1. Ge1 Mg1 Sb2 (I-42d): r²SCAN+rVV10 max. phonon frequency 275 cm^-1, frequency of the uppermost LO branch as q → 0 275 cm^-1, ⟨ω_ph⟩ 156 cm^-1, Θ_D from the first moment of the phonon DOS 300 K, widest phononic band gap 55 cm^-1, energy of zero-point lattice vibrations 29.1 meV/atom
2. Ag2 Cl6 Sn1 (R-3): r²SCAN+rVV10 max. phonon frequency 319 cm^-1, frequency of the uppermost LO branch as q → 0 319 cm^-1, ⟨ω_ph⟩ 150 cm^-1, Θ_D from the first moment of the phonon DOS 287 K, widest phononic band gap 36 cm^-1, energy of zero-point lattice vibrations 27.8 meV/atom
3. YAP (YAlO3): r2SCAN meta-GGA max. phonon frequency 762 cm^-1, frequency of the uppermost LO branch as q → 0 762 cm^-1, ⟨ω_ph⟩ 406 cm^-1, Θ_D from the first moment of the phonon DOS 779 K, widest phononic band gap 0 cm^-1, energy of zero-point lattice vibrations 75.5 meV/atom
4. Bi1 Lu1 O2 (R-3m): r2SCAN meta-GGA (remark: may be too low, without LO-TO splitting) max. phonon frequency 567 cm^-1
5. Ba2 Bi2 O2 Te3 (C2/m): r²SCAN+rVV10 max. phonon frequency 531 cm^-1, frequency of the uppermost LO branch as q → 0 531 cm^-1, ⟨ω_ph⟩ 142 cm^-1, Θ_D from the first moment of the phonon DOS 273 K, widest phononic band gap 145 cm^-1, energy of zero-point lattice vibrations 26.5 meV/atom
6. Te1 V1 (P4/nmm): r²SCAN+rVV10 (remark: may be too low, without LO-TO splitting) max. phonon frequency 301 cm^-1
7. Y4SnTe4 (C2/m): r²SCAN+rVV10 (remark: may be too low, without LO-TO splitting) max. phonon frequency 193 cm^-1
8. O2 V1 (C2/m): r²SCAN+U max. phonon frequency 867 cm^-1, frequency of the uppermost LO branch as q → 0 813 cm^-1, ⟨ω_ph⟩ 410 cm^-1, Θ_D from the first moment of the phonon DOS 787 K, widest phononic band gap 0 cm^-1, energy of zero-point lattice vibrations 76.3 meV/atom; vs expt.: O2 V1 (phase not stated): Debye temperature = 700 K (powder, calorimetric, insulating phase, evaluated at 150 K)